Ru [P6_3/mmc], ordered alloy with Si substituting for 1 of 16 Ru atoms, Ru15Si (P-6m2), uncharged cell by r2SCAN (remark: good to about 1 Å³) → ΔV per Si atom vs. the undoped host -1.0 Å³